Calculated properties

Formula	System	Method	Remark	Result
amorphous InGaZnO4 (cooled at 270 K/ps)	O atom (of a hydroxyl; neighbours Ga at 1.92 Å (which has 4 O), Ga at 2.12 Å (5 O), Zn at 2.28 Å (5 O); H at 1.014 Å; 1.01 Å from the defect) at interstitial H (charge -1; as a hydroxyl; nearest metals Ga at 2.5 Å, Ga at 2.6 Å, Zn at 2.6 Å, In at 2.7 Å and Ga at 2.8 Å)	HSE06 on r²SCAN geometries	such values missed their lab check; a learned potential made the glass; it may ionize in a larger cell; metals trap two of the electrons, and in HSE06 such forms are almost never as stable as charge +1; includes a lasting rearrangement of the glass; the sign means little, as η is near 1	oxygen-17 quadrupolar coupling C_Q 4.03 MHz; EFG tensor asymmetry 0.86
amorphous multicomponent oxide with In, Ga and Zn cations in a mole ratio of 1:2:1	O atom (bonded to 1 Ga and 2 Zn; 3.48 Å from the defect) at an O vacancy holding two H (charge 0; as two H on metals; the missing O was bonded to 1 In, 2 Ga and 1 Zn; nearest metals Zn at 1.9 Å, Ga at 2.0 Å, In at 2.2 Å, Ga at 3.0 Å and Ga at 3.2 Å)	DFT-r2SCAN	such values missed their lab check; a learned potential made the glass; includes a lasting rearrangement of the glass	oxygen-17 quadrupolar coupling C_Q 3.41 MHz; EFG tensor asymmetry 0.79
amorphous multicomponent oxide with In, Ga and Zn cations in a mole ratio of 2:1:1	O atom (bonded to 1 In, 1 Ga and 2 Zn; 3.74 Å from the defect) at interstitial H (charge +1; as a hydroxyl; nearest metals Ga at 2.5 Å, In at 2.7 Å, In at 3.0 Å, In at 3.3 Å and Zn at 3.5 Å)	LAK on r²SCAN geometries	such values missed their lab check; a learned potential made the glass	oxygen-17 quadrupolar coupling C_Q -2.24 MHz
amorphous multicomponent oxide with In, Ga and Zn cations in a mole ratio of 4:2:3	O atom (bonded to 2 In and 1 Zn; to 3 In and 1 Zn without the defect; 2.43 Å from the defect) at an O vacancy (charge +2; the missing O was bonded to 1 In, 1 Ga and 2 Zn; nearest metals Zn at 2.1 Å, In at 2.5 Å, Ga at 2.6 Å, Zn at 2.7 Å and Zn at 3.5 Å)	LAK on r²SCAN geometries	such values missed their lab check; a learned potential made the glass; includes a lasting rearrangement of the glass	oxygen-17 quadrupolar coupling C_Q 5.66 MHz